DFT results

| Formula | Theory | Remark | Result |
|---|---|---|---|
| gas-phase dissociative electron attachment e⁻ + AlMe2Cl → AlMeCl⁻ + CH3 | r2SCAN-D4//ωB97X-D3(BJ) | not checked against measurements | thermochemical threshold energy at 0 K 1.94 eV |
| W(N(CH3)2)2 adsorbed on W(110) | rev-vdW-DF2 | - | net Bader charge on the adsorbate -0.57 e; work function change on adsorption (one adsorbate per 1.14 nm²) -1.24 eV; highest harmonic wavenumber of the adsorbate 2990 cm-1 |